Formula; Space group; Case; Functional; Remark; Result; observed
Cd3ZnS2Se2; P3m1; Ag substituting for Zn, 1 in 4; r2SCAN; -; "calculated max. energy gap near EF 1.208 eV; calculated HOMO-LUMO gap 0.000 eV"; -
O5Ta2; Cmmm; Nb_Ta defect, site fraction 1/8; PBE; -; "calculated max. energy gap near EF 2.043 eV; calculated HOMO-LUMO gap 2.043 eV"; undoped O5Ta2 (phase not stated): band gap = 4.0 eV (approximate)
OsAl2; I4/mmm; Ge substituting for Al, under -1.6% of biaxial strain in the (001) plane, 1 in 32; r²SCAN+rVV10; -; "calculated max. energy gap near EF 0.506 eV; calculated HOMO-LUMO gap 0.000 eV"; -
Pb3S2Se; P-1; P_S defect (site 3 of 3), site fraction 1/12; PBE; -; "calculated max. energy gap near EF 0.319 eV; calculated HOMO-LUMO gap 0.000 eV"; -
BrSbSe; Pnma; -; HSE06@PBE; -; "calculated max. energy gap near EF 1.910 eV; calculated HOMO-LUMO gap 1.910 eV"; band gap = 1.84 eV (SbSI type)
Ga5Al2Sb7; Imm2; In substituting for Ga (site 1 of 3), 1 in 10; r2SCAN; -; "calculated max. energy gap near EF 0.712 eV; calculated HOMO-LUMO gap 0.712 eV"; -
BeSeTe4Zn4; Cm; Ga_Zn defect (site 4 of 4), site fraction 1/12; PBEsol; doubtful; calculated max. energy gap near EF 0.829 eV; -
KLiTe; P4/nmm; Ba_K defect, site fraction 1/8; HSEsol; doubtful: the moment doesn't fit the electron count, so bands are partly filled on this k-mesh; "calculated max. energy gap near EF 3.100 eV; calculated HOMO-LUMO gap 0.000 eV; total spin moment ms of the cell 0.750 μ_B; largest on-site spin moment 0.137 μ_B"; -
spinel Al2CdO4; Fd-3m; Al_Cd (q = 0) defect, cell size N_atoms = 28; r2SCAN; -; "calculated max. energy gap near EF 3.246 eV; calculated HOMO-LUMO gap 0.000 eV"; -
ZnWO4; P2/c; Cu substituting for Zn, 1 in 4; PBE; -; "calculated max. energy gap near EF 1.645 eV; calculated HOMO-LUMO gap 0.000 eV"; -
HfTiZr2O8; I-42m; V substituting for Hf, 1 in 5; r²SCAN+D3(BJ); -; "calculated max. energy gap near EF 1.350 eV; calculated HOMO-LUMO gap 1.350 eV"; -
Cd2SeTe; P3m1; -; HSE06@PBE; -; "calculated max. energy gap near EF 0.799 eV; calculated HOMO-LUMO gap 0.799 eV"; -
GeMg4O8Si; P3m1; O_i (q = 0) defect, cell size N_atoms = 28; LAK; -; "calculated max. energy gap near EF 3.905 eV; calculated HOMO-LUMO gap 3.905 eV"; -
SSeZn2; P-4m2; V_Zn (q = 0) defect, cell size N_atoms = 32; PBE+D3(BJ); doubtful: the moment doesn't fit the electron count, so bands are partly filled on this k-mesh; "calculated max. energy gap near EF 1.691 eV; calculated HOMO-LUMO gap 0.000 eV"; -
otavite (CdCO3); R-3c; -; LDA; -; "calculated max. energy gap near EF 2.403 eV; calculated HOMO-LUMO gap 2.403 eV"; -
InN2Sc; Amm2; -; HSEsol; -; "calculated max. energy gap near EF 1.864 eV; calculated HOMO-LUMO gap 1.864 eV"; -